Within r²SCAN+D3(BJ), LiH₄WNS₄ [I4̄] is found to have a lowest optical phonon at the zone centre (negative if imaginary) of -167.9 cm⁻¹.

Within PET-MAD-S 1.6 (machine-learned potential), Hg4SSeTe2 [I-42m] is found to have a lowest optical phonon at the zone centre (negative if imaginary) of 24.05 cm⁻¹.

Within PBEsol, BeCu2SnSeS3 [P1] (at 5 GPa) is found to have a lowest optical phonon at the zone centre (negative if imaginary) of 65.88 cm⁻¹.

Within SevenNet-l3i5 (machine-learned potential), Pt₂Cu₃ [R3̄m] (-2.4% (0001) biaxial strain) is found to have a lowest optical phonon at the zone centre (negative if imaginary) of 42.56 cm⁻¹.

Within PET-OMat-S (machine-learned potential), K₃MgZnBiO₆ [C2] is found to have a lowest optical phonon at the zone centre (negative if imaginary) of 97.39 cm⁻¹.

ordered Mg₀.₂Cd₀.₈Se₀.₆Te₀.₄ [R3m] was studied in PBEsol, where its lowest optical phonon at the zone centre (negative if imaginary) equals 20.87 cm⁻¹, its mean lattice thermal conductivity at 300 K equals 4.195 W/(m K), its lattice thermal conductivity across the c axis at 300 K equals 4.665 W/(m K) and its mean lattice thermal conductivity at 300 K with a single isotope of each element equals 4.268 W/(m K).

Ti2B [R-3m] was studied in PBEsol, where its lowest optical phonon at the zone centre (negative if imaginary) equals 258.6 cm⁻¹.

Within PBEsol, Li₂LaYTe₄ [P2/m] is found to have a lowest optical phonon at the zone centre (negative if imaginary) of 41.59 cm⁻¹.

Within AM05, TiAu₄ [I4/m] is found to have a lowest optical phonon at the zone centre (negative if imaginary) of 84.88 cm⁻¹.

LiGaSbH [P3m1] was studied in SevenNet-l3i5+D3(BJ) (machine-learned potential), where its lowest optical phonon at the zone centre (negative if imaginary) equals -55.70 cm⁻¹.

In3AlSb2As2 [C2] was studied in HSE06, where its lowest optical phonon at the zone centre (negative if imaginary) equals 53.57 cm⁻¹.

Within PBEsol, Ag₂ZnSiS₂Te₂ [Fmm2] is found to have a lowest optical phonon at the zone centre (negative if imaginary) of 28.68 cm⁻¹.

Within SevenNet-0+D3(BJ) (machine-learned potential), Li₆PO₅I [F4̄3m] is found to have a lowest optical phonon at the zone centre (negative if imaginary) of 129.8 cm⁻¹.

Within r2SCAN, YLiSTe [R3̄m] is found to have a lowest optical phonon at the zone centre (negative if imaginary) of 60.15 cm⁻¹.

Within GFN1-xTB (tight binding), ordered In₀.₄Ga₀.₄Al₀.₂P [I4̄m2] is found to have a lowest optical phonon at the zone centre (negative if imaginary) of 49.64 cm⁻¹.

Cd₅HgO₆ [C2/m] was studied in PBEsol, where its lowest optical phonon at the zone centre (negative if imaginary) equals 81.40 cm⁻¹.